Calculated properties

triclinic AgFeBrCl3 in P1, no. 1 | r²SCAN+U+rVV10 | per-atom electron population of the occupied Cl(3p) states: 5.5 | chlorine 3p band centre (filled states only, valence band top at zero): -2.37 eV
monoclinic C8H6O5Pb in P2_1/c, no. 14 | r²SCAN+SOC | valence-band spin splitting: 0.00 meV | coefficient α of the SOC-induced valence-band spin splitting: 0.00 eV Å | conduction-band spin splitting: 0.00 meV | conduction-band spin-splitting constant α: 0.00 eV Å
rhombohedral Y2InSe in R-3m, no. 166 | r²SCAN+rVV10 | electronic density of states at the Fermi level N(E_F): 0.42 per eV per atom
tetragonal LaCoIrSi2 in I-4m2, no. 119 | r2SCAN meta-GGA | bulk elastic modulus: 138 GPa
orthorhombic Ba2ZnUTe5 in Cmc2_1, no. 36 | r²SCAN+rVV10 | average atomic basin volume of barium from Bader analysis: 28.4 Å3 | average atomic basin volume of zinc from Bader analysis: 16.9 Å3 | average atomic basin volume of uranium from Bader analysis: 22.8 Å3 | average atomic basin volume of tellurium from Bader analysis: 44.1 Å3
triclinic Eu2Co(SO4)2(TeO3)2 in P-1, no. 2 | r²SCAN+U | per-atom electron population of the occupied Eu(5d) states: 1.1 | Eu 5d-band center vs. E_F (occupied states): -4.30 eV | per-atom electron population of the occupied Eu(4f) states: 6.3 | Eu 4f-band center vs. E_F (occupied states): -1.21 eV | per-atom electron population of the occupied Co(3d) states: 7.1 | Co 3d-band center vs. E_F (occupied states): -2.81 eV
orthorhombic In3AlTe4 in Pmn2_1, no. 31 | r²SCAN+rVV10 | ρλ product along the least favorable axis: 73.2 ×10⁻¹⁶ Ω m²
triclinic CaCr2F12 in P-1, no. 2 | r²SCAN+U+rVV10 | hydrostatic pressure coefficient of the energy gap: -20.7 meV/GPa | calculated volumetric deformation potential of the energy gap: 0.38 eV | calculated hydrostatic deformation potential of the lowest direct gap (dE/d ln V): 0.59 eV | d ln M/d ln V: 0.02 | hydrostatic bulk modulus: 18.2 GPa